First-principles data

| Formula | Symmetry | Method | Result |
|---|---|---|---|
| Hg(IO₃)₂ | P2₁/c | r2SCAN+D4 | net magnetic moment μ 0.00 Bohr magnetons per atom |
| LaCdIn | P6₃mc | PBEsol | e-ph-limited resistivity at 300 K, minimised over current direction 28.88 μΩ cm; maximum-to-minimum directional resistivity ratio 3.25; ρph(77 K) from Ziman's resistivity formula 7.58 μΩ cm; phonon-limited TCR at 300 K 0.35 % per K; Drude scattering time τ at 300 K 56.3 fs; plasma frequency (PBEsol) 1.52 eV |
| Nb₄CoGe | P4/mcc | a learned potential, on a structure that the potential relaxed and DFT didn't | volume of the MLFF-optimized structure without DFT optimization 16.16 Å³/atom; formation energy from a machine-learning potential on its own relaxed structure without DFT relaxation -0.279 eV per atom; ΔE_MLIP vs. competing phases (MLIP-relaxed, not DFT-relaxed) 38 meV atom⁻¹ |
| Na₂(NO₃)Cl | Pnma | r2SCAN+rVV10 | cell volume per atom 14.8 Å³/atom |
| WMoO₆ | Pc | r2SCAN | static relative permittivity 25.8 |
| Ba2N2Te | C2/m | r2SCAN+D3 | density 5.19 g/cm^3; energy above the lowest-energy combination of other phases 82 meV atom⁻¹; N(EF) 0.28 per eV per atom |
| YCu2Ge2 | I4/mmm | r2SCAN+rVV10 | cell volume per atom 16.5 Å³/atom |
| LiBeGe | P4/nmm | r2SCAN+rVV10 | density 3.50 g/cm^3; cohesive energy per atom 3.31 eV per atom; N(EF) 0.236 per eV per atom |
| InTiTaO6 | P42nm | HSE06 | calculated smallest direct gap 3.90 eV; density 7.02 g/cm^3; energy above the lowest-energy combination of other phases 48 meV atom⁻¹ |
| Sr3Pt2Bi2I | P63/mmc | r2SCAN+rVV10 | heat of formation -1.10 eV per atom |
| chalcopyrite LiGaTe₂ | I4̄2d | at 0 K, r2SCAN | largest component of the clamped Pockels tensor 5.36 pm/V; maximum n³r (clamped) 91.2 pm/V; n³r^S/ε in the optimum orientation (ε ∥ applied field) 10.13 pm/V |
| W5GaSi2 | I4/mcm | a learned potential, quasi-harmonic to first order, on a structure that the potential relaxed and DFT didn't | MLIP-predicted c-axis CTE at 300 K 12.5 ppm/°C |
| HfBr2F2 | I4/mmm | r2SCAN+D4 | cell volume per atom 26.5 Å³/atom |
| Ta2WOs | Fm-3m | PBEsol | room-temperature resistivity 8.3 μΩ cm |
| Rb₂ZrPdAs₂ | P4̄m2 | r2SCAN+rVV10 | calculated band gap Eg 0.25 eV |
| CaTa2(BO3)4 | P-1 | HSE06, on the structure from r2SCAN | ion-clamped dielectric constant from the HSE06 hybrid functional 3.17 |